crystal & space group & system & theory & result \\
\hline
LiVSe2 & R3m & - & r²SCAN & enthalpy of formation -1.0 eV atom⁻¹ \\
La4Po3Te & Pm-3m & - & PBEsol & average volume per atom 34 Å³ per atom \\
La6AuAg2 & P-3m1 & - & LDA & density of states within about 0.2 eV of the Fermi energy 1.039 states/eV per atom \\
WRu2(001) surface & I41/amd & 17.6-Å-thick slab & HSE06 & calculated band gap 0.0 eV \\